According to r2SCAN+rVV10 with independent particles and HSE06's gap, where absorption reaches 1 per μm, orthorhombic ordered AuBr₀.₅Cl₀.₅ (space group Pmma, no. 51) (gap: HSE06, wavelength: 589, thickness: 500) (remark: by direct transitions alone, 0.48 eV above the indirect gap) has a photon energy at which absorption reaches 1 per μm of 3.02 eV.

At the r2SCAN with independent particles and HSE06's gap, where absorption reaches 1 per μm level, monoclinic barium copper mercury oxide Ba₂Cu₂HgO₄ (space group C2/m, no. 12) (remark: by direct transitions alone, 0.11 eV above the indirect gap) shows a photon energy at which absorption reaches 1 per μm of 3.05 eV.